Simulation summary

formula & symmetry & method & remark & net magnetic moment μ [μB/atom] \\
\hline
CsEu2F7 & Fd-3m & r²SCAN+rVV10 & the magnetic order is undecided & 0.00 \\